Simulation summary

Task: estimate the LC-ωPBE-D3(BJ)/SMD//B3LYP-D4 result for aqueous-phase scission of the tin–oxygen bond in Sn(OH)₃-OSn(OH)₃ (a molecular model for SnO₂) by H₂SO₄ (3 extra explicit H2O, [preassociated etchant] = 1 M, via initial coordination of the entering group to the metal) (remark: this method missed its lab check; the metal has fewer neighbors than in many solids, so may react far more easily than its film; the metal may hold too few waters; ωB97M-V's barriers on metals are below measured ones; forms with a further bridge, which can be much lower, were left out).
Answer: Δ‡G at 25 °C (greatest increase from the reactants or any preceding local minimum) 53.5 kJ/mol and decadic logarithm of the Eyring–Polanyi rate per bond in s⁻¹ at 25 °C with the pre-formed etchant complex at 1 mol dm⁻³ 3.4